Calculated properties

Within MACE-MPA-0 (machine-learned potential), Cd substituting for Zn (site 1 of 2) in 4H-ZnS [P63mc] (1 in 16) is found to have a substitution energy of 0.51 eV.
A Br-for-Te substitution (Br$_{\mathrm{Te}}$) (site 1 of 3) in a sheet of Sb$_4$S$_3$Te$_3$ (site fraction 1/6) was studied in HSE06, where its theoretical widest gap near the Fermi level equals 1.000 eV and its theoretical gap between filled and empty levels equals 0.000 eV.
TiNbC2 [R-3m] was studied in PBEsol, where its volume equals 10.5 Å³/atom.
Experiment gives ZnCl2 (I-42d) a = 5.398 Å (α). alpha-ZnCl$_2$ was studied in PBEsol, where its lattice constant a equals 5.485 Å and its lattice constant c equals 10.05 Å.
monoclinic ZnSiO$_3$ [#12] was studied in PBE, where its mean electron mass equals 0.39 m_e.
Within r2SCAN, VRuNb2O8 [Immm] (remark: doubtful) is found to have a net moment of 0.05 μB/atom.
The (100) surface of Al4N3F3 [C2] (16.2 Å film) was studied in PBE0@PBE, where its ionization energy equals 6.12 eV.
Within PBE+D3(BJ), monoclinic SnVSe$_4$ [#12] is found to have an energy of formation of -0.44 eV/atom.
The (100) surface of GaSb [I-4m2] (16.3 Å film) was studied in LDA (remark: doubtful), where its density of states within about 0.2 eV of the Fermi level equals 0.427 states/eV per atom.
A Pb-for-Ag substitution (Pb$_{\mathrm{Ag}}$) in tetragonal InAgS$_2$ (site fraction 1/8) was studied in PBE+D3(BJ) (remark: doubtful: it includes the strain energy of another functional's geometry), where its substitution energy equals 0.67 eV.
The (11-20) surface of GeSiCSn [P3m1] (3.7 Å film) was studied in PBE, where its ionization energy equals 4.73 eV.
Within r2SCAN, the (11-20) facet of rhombohedral GaInAs$_2$ [#160] (film 8.4 angstroms in thickness) (remark: doubtful: it includes the strain energy of another functional's geometry) is found to have a surface energy of 0.56 J/m2.
The (100) facet of tetragonal AgRhBaAs$_2$ [#119] (film 4.4 angstroms in thickness) was studied in PBEsol, where its theoretical band gap equals 0.00 eV.
Within PBEsol, trigonal AlGa$_2$SbAs$_2$ [#156] is found to have a volume of 24.7 Å³/atom.
Within PBEsol, a neutral vacancy on the As sublattice (V$_{\mathrm{As}}$) (site 1 of 3) in monoclinic In$_5$P$_2$As$_3$ [#8] (30-atom simulation cell) (remark: doubtful) is found to have a net spin moment of the cell of 0.079 μB and a largest spin moment on one atom of 0.010 μB.
cubic Hf$_4$Si$_3$GeO$_{16}$ [#215] was studied in PBE (remark: doubtful), where its hole mass (harmonic mean over directions) equals 2.198 m_e.